First-principles data

r2SCAN+rVV10 predicts that a substrate-free Hf0.5Zr0.5O2 film with a thickness of 6 cation layers, cut parallel to the (001) plane of the polar Pca21 crystal (polar axis along c, alternating Hf/Zr layers, uptake of 1 HF per 26 Å² on each face, face polarity labels taken from the as-cut slab) (remark: not checked against measurements; the film left that phase as it relaxed, and what it became depends on the search) has a mean bond length of F bound to 1 cation (at the polarization's negative face) of 1.97 Å, a mean Bader charge of F bound to 1 cation (at the polarization's negative face) of -0.74 e, a mean bond length of O bound to 2 cations (at the polarization's negative face) of 1.96 Å, a mean Bader charge of O bound to 2 cations (at the polarization's negative face) of -1.20 e, a mean bond length of O bound to 4 cations (at the polarization's negative face) of 2.19 Å and a mean Bader charge of O bound to 4 cations (at the polarization's negative face) of -1.37 e.

r2SCAN+rVV10 gives a substrate-free HfO2 film with a thickness of 8 cation layers, cut parallel to the (011) plane of the polar Pca21 crystal (bulk P ∥ c, 1×2 cell, 1 × [F⁻(ads) on the +P face, substitutional F_O on the −P face] per 74 Å² cell) (remark: not checked against measurements) a mean bond length of F bound to 1 cation (at the polarization's negative face) of 1.91 Å, a mean Bader charge of F bound to 1 cation (at the polarization's negative face) of -0.70 e, a mean bond length of O bound to 2 cations (at the polarization's negative face) of 2.00 Å, a mean Bader charge of O bound to 2 cations (at the polarization's negative face) of -1.28 e, a mean bond length of O bound to 3 cations (at the polarization's negative face) of 2.10 Å and a mean Bader charge of O bound to 3 cations (at the polarization's negative face) of -1.30 e.

r2SCAN+rVV10 gives a free-standing (101) film of 12 cation layers cut from polar orthorhombic (Pca21) ZrO2 (polar axis c, with 1 × (F⁻ added on the positive face and O replaced by F on the negative face) per 37 Å² cell) (remark: not checked against measurements) a mean bond length of F bound to 1 cation (at the polarization's negative face) of 1.92 Å, a mean Bader charge of F bound to 1 cation (at the polarization's negative face) of -0.71 e, a mean bond length of O bound to 3 cations (at the polarization's negative face) of 2.13 Å and a mean Bader charge of O bound to 3 cations (at the polarization's negative face) of -1.32 e.

r2SCAN+rVV10 gives a free-standing α-Al2O3(0001) thin film (corundum, R-3c, 8 cation layers) (hkl in the 4.8 × 4.8 × 13.0 Å cell setting, 1 HF/20 Å² adsorbed on each face) (remark: not checked against measurements) a mean bond length of F bound to 1 cation (at the surface) of 1.64 Å, a mean Bader charge of F bound to 1 cation (at the surface) of -0.85 e, a mean bond length of O bound to 3 cations (at the surface) of 1.80 Å, a mean Bader charge of O bound to 3 cations (at the surface) of -1.65 e, a mean bond length of OH bound to 3 cations (at the surface) of 1.94 Å and a mean Bader charge of OH bound to 3 cations (at the surface) of -0.86 e.